ScCo2In (P4/mmm), neutral Sc-on-In antisite, 32-atom cell | HSE06 | near-Fermi-level density of states (DOS, window half-width ≈ 0.4 eV) 0.241 states/eV per atom
Cs3Ca3SeI8 (#8), far pair | r2SCAN | cell spin magnetic moment 2 Bohr magnetons | largest atomic spin magnetic moment 0.723 Bohr magnetons
Cu4Te2S (#11), N(i)× center, 28-atom cell, from the pure elements | SG4 (remark: doubtful: it includes the strain energy of another functional's geometry) | defect formation enthalpy ΔHf 1.72 eV
TiNbMo14 (#65) | r2SCAN | lattice parameter a 6.314 angstrom | cell length b 8.925 angstrom | length of lattice vector c 8.947 angstrom
α-Y2NCl3, O(Cl) center (3-fold site), 1 in 12 | mBEEF (remark: doubtful: it includes the strain energy of another functional's geometry) | substitution energy E_sub 0.67 eV
Ti6Cr2C3N5 (#1) | r2SCAN | near-Fermi-level density of states (DOS, window half-width ≈ 0.4 eV) 0.249 states/eV per atom | DOS spin polarization near EF -30.64 % | largest atomic spin magnetic moment 2.221 Bohr magnetons
Ti3Sn (#221), Cd(Sn) center, 1 in 8 | BEEF-vdW | near-Fermi-level density of states (DOS, window half-width ≈ 0.4 eV) 1.519 states/eV per atom
Mo2Se3Te (#10), nanosheet, 1 layer | HSE12s (remark: doubtful) | electron affinity (EA) 4.04 eV
Rb2PdI6 (I4/m), (101) surface, 19.0 Å film | r2SCAN | surface energy 0.09 J m-2
HfZrSeTe3 (#1) | rVV10 | volume per atom 30.2 A^3/atom
Zr3AlC2 MAX phase (#194), Hf(Zr) center (3-fold site), 1 in 24 | r2SCAN-L | near-Fermi-level density of states (DOS, window half-width ≈ 0.4 eV) 0.287 states/eV per atom
Cs2CrF6, (110) film, about 13 Å thick | HSE12 | largest atomic spin magnetic moment 1.757 Bohr magnetons
Hf2ZrNi3PdAs4 (#8) | optB88-vdW (remark: doubtful: it includes the strain energy of another functional's geometry) | enthalpy of formation -0.64 eV/atom
ZrCr2Al4 (I4/mmm), neutral Zr vacancy, 28-atom cell | PBEsol (remark: doubtful: the cells may differ in a second way, such as a distortion that only some of them made, so their differences needn't come from the stated change) | near-Fermi-level density of states (DOS, window half-width ≈ 0.4 eV) 0.721 states/eV per atom
InAlTe3 (#14), (010) facet, 8.1 Å film | HSE06 | ionization energy 5.96 eV
TaNbNi (Fddd), (010) surface, 8.4 Å film | r2SCAN | WF 4.26 eV
Rh3NiZn4 (#123) | r2SCAN | near-Fermi-level density of states (DOS, window half-width ≈ 0.4 eV) 0.585 states/eV per atom
SrAgAl3Ga3 (#99) | HSE12s | volume per atom 20.7 A^3/atom
Ba3SnN (P63/mmc) | optPBE-vdW | near-Fermi-level density of states (DOS, window half-width ≈ 0.4 eV) 0.843 states/eV per atom
Zr4MoIr3 (I4/mmm), Ru substituting for Ir (site 2 of 2), 1 in 12 | rMS-RPBEl | near-Fermi-level density of states (DOS, window half-width ≈ 0.4 eV) 0.467 states/eV per atom
Al3BNP3 (Cm), (010) surface, 8.7 Å film | HSE12 | electron affinity (EA) 4.15 eV
Zn2In2PNO2 (#6) | r2SCAN+D3(BJ) | near-Fermi-level density of states (DOS, window half-width ≈ 0.4 eV) 0.064 states/eV per atom
Mg3Zn3S4Se2 (#8) | PBEsol | bulk modulus B 62 GPa
CsLiI2 (#129), I(i)× center, 64-atom cell | DSH | calculated widest DOS gap near the Fermi level EF 3.925 eV | calculated gap between the highest occupied and lowest unoccupied levels 1.893 eV | cell spin magnetic moment 1 Bohr magnetons | largest atomic spin magnetic moment 0.493 Bohr magnetons